First-principles data

We ran vdW-DF on a Hg_Ga center (site 2 of 3) in tetragonal Ca2Ir3ZnGa4 (P-4m2, No. 115) (1 out of 16) (remark: doubtful: it includes the strain energy of another functional's geometry) and found that its energy of substitution is 0.93 eV.
We ran DFT-HSE06 on a Pb_Y center in monoclinic Y2Sc3In3N8 (C2/m, No. 12) (1 out of 4) and found that its energy of substitution is 7.17 eV.
When Sc substituting for Nb in NbW5Mo2 (I4/mmm) (1 in 4) is calculated with DFT-r2SCAN, the energy of substitution is 0.90 eV.
When Hf substituting for Sc in ScTaCr4 (F-43m) (1 in 4) is calculated with WC (remark: doubtful: it includes the strain energy of another functional's geometry), the energy of substitution is -0.59 eV.
When a Cl_Te center (site 2 of 3) in monoclinic HgZn5Se3Te3 (Cm, No. 8) (1 out of 9) is calculated with DFT-HSE06 (remark: doubtful), the energy of substitution is 0.69 eV.
We ran r²SCAN+SOC on an Al_Si center in hexagonal YCuSi (P63/mmc, No. 194) (1 out of 8) (remark: doubtful: it includes the strain energy of another functional's geometry) and found that its energy of substitution is 1.12 eV.
When a B_C center in cubic V3Al2C (P4132, No. 213) (1 out of 4) is calculated with OFR2, the energy of substitution is 0.63 eV.
We ran optB88-vdW on a Sb_Ge center (site 3 of 3) in orthorhombic La2Pt3AgGe4 (C222, No. 21) (1 out of 12) (remark: doubtful: it includes the strain energy of another functional's geometry) and found that its energy of substitution is 0.01 eV.